Calculated properties

According to r2SCAN+rVV10, CuHg2Be2GaTe6 (P2221) has a ρ of 6.65 g/cm^3, a formation energy with respect to competing phases of 17 meV/atom and a cohesive energy of 2.92 eV per atom. At the r2SCAN level, RuTaO5 (P2/m) shows a ρ of 7.30 g/cm^3, a formation energy with respect to competing phases of 56 meV/atom and a cohesive energy of 6.07 eV per atom. At the r2SCAN level, Mn4Ir7Ge6 (Im-3m) shows a ρ of 12.79 g/cm^3, a formation energy with respect to competing phases of 41 meV/atom, a cohesive energy of 5.41 eV per atom and a D(EF) of 0.32 per eV per atom. According to B3LYP, Sr15CaCu32O32 (P-4m2) has a ρ of 5.27 g/cm^3. At the r2SCAN level, Mg2Zr2C (P-3m1) shows a ρ of 4.05 g/cm^3, a formation energy with respect to competing phases of -1 meV/atom, a cohesive energy of 4.93 eV per atom and a D(EF) of 0.51 per eV per atom. At the r2SCAN level, InGa3Ge2S2 (C2) shows a ρ of 4.73 g/cm^3, a formation energy with respect to competing phases of 27 meV/atom and a cohesive energy of 3.42 eV per atom. At the r2SCAN level, LaAg2AlTe4 (I-42m) shows a ρ of 6.19 g/cm^3, a formation energy with respect to competing phases of 99 meV/atom and a cohesive energy of 3.53 eV per atom. At the r2SCAN+rVV10 level, Sr2IrSi (R3m) shows a ρ of 5.30 g/cm^3, a formation energy with respect to competing phases of 17 meV/atom, a cohesive energy of 4.66 eV per atom and a D(EF) of 0.81 per eV per atom. According to r2SCAN, tetragonal tungsten bronze Ba3Nb5O15 has a ρ of 5.82 g/cm^3, a formation energy with respect to competing phases of 1 meV/atom, a cohesive energy of 6.64 eV per atom and a D(EF) of 0.11 per eV per atom. According to r2SCAN, tin niobate (C2/c) has a ρ of 5.67 g/cm^3, a formation energy with respect to competing phases of -29 meV/atom and a cohesive energy of 6.27 eV per atom. At the r2SCAN level, Rb2Ir3O8 (R-3m) shows a ρ of 6.92 g/cm^3, a formation energy with respect to competing phases of 69 meV/atom, a cohesive energy of 4.56 eV per atom and a D(EF) of 0.29 per eV per atom. At the r2SCAN level, Ti3C (R-3m) (without spin polarization) shows a ρ of 4.52 g/cm^3, a cohesive energy of 5.94 eV per atom and a D(EF) of 0.632 per eV per atom. At the r2SCAN level, Cs4Rb10Si4Te3F24 (R-3m) shows a ρ of 3.51 g/cm^3, a formation energy with respect to competing phases of 8 meV/atom and a cohesive energy of 4.24 eV per atom. According to r2SCAN+rVV10, InSe3 (P1) has a ρ of 5.05 g/cm^3, a formation energy with respect to competing phases of 63 meV/atom and a cohesive energy of 3.05 eV per atom. According to r2SCAN+rVV10, Tl4Y7UCl28 (P1) has a ρ of 4.05 g/cm^3, a formation energy with respect to competing phases of 11 meV/atom and a cohesive energy of 4.45 eV per atom. At the r2SCAN+rVV10 level, Mo6Tc3Tl (P4/nmm) shows a ρ of 11.03 g/cm^3, a formation energy with respect to competing phases of 102 meV/atom, a cohesive energy of 5.73 eV per atom and a D(EF) of 0.81 per eV per atom.